Computed values

At the DFT (r2SCAN) level, neutral antisite molybdenum on the platinum sublattice (next to 4 Mg and 8 Pt) in MgMoPt6 (No. 123) (32-atom simulation cell) shows an electronic density of states near the Fermi level (within about 0.4 eV) of 0.773 states/eV per atom. According to hybrid DFT (HSE06), a (100) film of Ca2Cu2Ga (about 8 Å thick, with Ba for the outermost Ca) has a workfunction of 2.19 eV. According to DFT-PBEsol, a neutral missing tellurium atom (site 2 of 3) in Cd5HgSe3Te3 (No. 156) (36-atom supercell, elemental reference states) (remark: doubtful: two programs disagree under PBEsol) has a formation energy E_f of 2.07 eV. At the optB88-vdW level, a (010) slab of GaAlNSb (No. 9) (7.5 Å thick film) shows an ionization potential of 4.59 eV. At the r2SCAN-L level, a neutral missing niobium atom in Ti2NbSn (No. 225) (32-atom supercell, elemental reference states) (remark: doubtful: it includes the strain energy of another functional's geometry) shows a formation energy E_f of 0.85 eV. According to SCAN+rVV10, cesium on the rubidium site in RbKAuSb (No. 11) (site fraction 1/8) has a calculated largest E_g near the Fermi energy of 1.076 eV and a calculated electronic gap between occupied and empty levels of 1.076 eV. At the DFT (r2SCAN) level, Sc5Pt4Ga (No. 123) shows a volume of 17.9 Å³/atom. According to hybrid DFT (HSE06), the (101) surface of Tl2PtCl4Br2 (I4/mmm) (22.8 Å film) has an ionization potential of 7.38 eV.